First-principles data

At the r2SCAN meta-GGA level, a hexagonal DyIr₆B₄(101̄0) slab (P6/mmm) shows a r2SCAN-calculated oxygen adsorption energy ΔE_O of -0.83 eV, a r2SCAN-calculated carbon adsorption energy ΔE_C of 1.36 eV and a r2SCAN-calculated ΔΔE_ads(C − O) of 2.183 eV. At the r2SCAN meta-GGA level, the B19 MoPt(001) surface shows a r2SCAN-calculated oxygen adsorption energy ΔE_O of -0.70 eV, a *OH adsorption energy ΔE from r2SCAN of -0.65 eV and a r²SCAN adsorption energy difference ΔE_O − ΔE_OH of -0.06 eV. At the r2SCAN meta-GGA level, the (110) facet of Ca-Pd-Au compound CaPd<sub>2</sub>Au<sub>4</sub> (I4/mmm) shows a r2SCAN-calculated oxygen adsorption energy ΔE_O of 0.696 eV, a *OOH adsorption energy ΔE from r2SCAN of 2.88 eV and a r²SCAN adsorption energy difference ΔE_O − ΔE_OOH of -2.19 eV. At the r2SCAN meta-GGA level, the (510) facet of Fe-Al compound Fe<sub>7</sub>Al<sub>3</sub> (C2/m) shows a r2SCAN-calculated oxygen adsorption energy ΔE_O of -1.036 eV. At the r2SCAN meta-GGA level, the (201) surface of Fe5Ir7 (Cmmm) shows a r2SCAN-calculated oxygen adsorption energy ΔE_O of -0.26 eV, a r2SCAN-calculated nitrogen adsorption energy ΔE_N of -0.48 eV and a r2SCAN-calculated ΔΔE_ads(N − O) of -0.221 eV. According to r2SCAN meta-GGA, the (11-21) facet of Tm-Pd-Hg compound Tm<sub>3</sub>Pd<sub>2</sub>Hg<sub>3</sub> (P-62m) (slab: large) has a r2SCAN-calculated oxygen adsorption energy ΔE_O of -2.34 eV. According to r2SCAN meta-GGA, a cubic HoCu₃Fe₄O₁₂(110) slab (Im3̄) has a r2SCAN-calculated oxygen adsorption energy ΔE_O of 2.721 eV, a *OOH adsorption energy ΔE from r2SCAN of 3.27 eV and a r²SCAN adsorption energy difference ΔE_O − ΔE_OOH of -0.55 eV. At the r2SCAN meta-GGA level, the (10-10) surface of Mn2GaC MAX phase (P63/mmc) shows a r2SCAN-calculated oxygen adsorption energy ΔE_O of -0.56 eV, a r2SCAN-calculated nitrogen adsorption energy ΔE_N of 0.33 eV and a r2SCAN-calculated ΔΔE_ads(N − O) of 0.893 eV. At the r2SCAN meta-GGA level, the (001) facet of Ti<sub>2</sub>AlSi<sub>3</sub> (titanium aluminum silicide) (Amm2) shows a r2SCAN-calculated oxygen adsorption energy ΔE_O of -0.733 eV. At the r2SCAN meta-GGA level, the (10-1) facet of RbMn<sub>4</sub>O<sub>8</sub> (rubidium manganese oxide) (C2/m) (slab: large) shows a r2SCAN-calculated oxygen adsorption energy ΔE_O of 2.35 eV. At the r2SCAN meta-GGA level, the Co-Al compound CoAl<sub>2</sub> (Fm-3m) (slab: large) shows a r2SCAN-calculated oxygen adsorption energy ΔE_O of -0.892 eV. According to r2SCAN meta-GGA, the (100) surface of BaRh2Bi2 (P21/m) has a r2SCAN-calculated oxygen adsorption energy ΔE_O of 0.099 eV, a *OOH adsorption energy ΔE from r2SCAN of 2.34 eV and a r²SCAN adsorption energy difference ΔE_O − ΔE_OOH of -2.24 eV. At the r2SCAN meta-GGA level, the (10-10) facet of MgTa<sub>2</sub>N<sub>3</sub> (magnesium tantalum nitride) (P6<sub>3</sub>/mcm) (slab: large) shows a r2SCAN-calculated oxygen adsorption energy ΔE_O of -2.925 eV. According to r2SCAN meta-GGA, the (310) surface of FeCo4Al (C2/m) has a r2SCAN-calculated oxygen adsorption energy ΔE_O of -0.907 eV. According to r2SCAN meta-GGA, the (11-1) surface of MoAl4 (Cm) has a r2SCAN-calculated oxygen adsorption energy ΔE_O of -2.381 eV. According to r2SCAN meta-GGA, the (110) facet of Fe-Ir compound Fe<sub>8</sub>Ir (I4/mmm) has a r2SCAN-calculated oxygen adsorption energy ΔE_O of -1.255 eV.